DFT results

The (01-12) surface of ZrNb2Fe5 in R3m was studied in r²SCAN, where its specific surface energy equals 2.52 J/m^2.
Hf2Mn2Fe2Si5 in No. 72 was studied in r²SCAN, where its magnetic moment per atom equals 0.00 μ_B/atom.
AgAl3O5 in P21/c was studied in r²SCAN, where its ΔE_f equals -2.77 eV atom⁻¹.
AlTaO4 in No. 109 was studied in the RPA on the bulk modulus (on r2SCAN's orbitals), where its B_0 (RPA) equals 236 GPa.
Ni2O in Pn-3m was studied in r2SCAN+U, where its computed band gap equals 0.11 eV.
La2(Te2O5)(SO3)(SO4) in No. 1 was studied in r2SCAN+rVV10, where its mass per unit volume equals 4.91 g cm⁻³, its energy relative to competing phases equals 84 meV atom⁻¹ and its cohesive energy per atom equals 5.08 eV atom⁻¹.
Within G₀W₀@HSE06 with spin-orbit coupling, SrSn2Sb2As4 in No. 164 (start: HSE06) is found to have an energy margin of the class assignment at the G0W0 level of 0.45 eV, a signed inversion gap at the G0W0 level (negative when bands are inverted) of -0.66 eV and a persistent inversion energy in the single-shot GW approximation of -0.45 eV.
Within r2SCAN+rVV10, Y2Mg3P4 in No. 10 is found to have a computed band gap of 0.34 eV.
Within r²SCAN, Li4Mn4CN2S in No. 123 is found to have a magnetic moment per atom of 0.00 μ_B/atom.
Within r²SCAN, CrFeB8 in P21/c is found to have a largest atom-resolved magnetic moment of 0.82 Bohr magnetons, a magnetisation μ_0M of 0.00 T, a modulus of the electron spin polarization P(E_F) of 0.00 % and an energy by which FM order is favored over the best competing order of -14 meV per magnetic atom.
Within r²SCAN, AuAl in No. 62 is found to have a total DOS at the Fermi energy of 0.233 per eV per atom.
Within r²SCAN, Sn5Si in P-1 is found to have a V/N of 32.4 Å³/atom.
BiCrBPTe6 in No. 29 was studied in r2SCAN+rVV10, where its ΔE_f equals 0.02 eV atom⁻¹.
Ba2In2SnN4 in No. 12 was studied in r²SCAN, where its magnetic moment per atom equals 0.00 μ_B/atom.
Ga2TaO5 in No. 7 was studied in r²SCAN, where its mass per unit volume equals 7.06 g cm⁻³, its energy relative to competing phases equals 29 meV atom⁻¹ and its cohesive energy per atom equals 5.91 eV atom⁻¹.
NiAs-type VTe (transition: Néel) was studied in HSE06 fit to orders, Monte Carlo, where its Néel temperature from HSE06 energy mapping equals 558 K.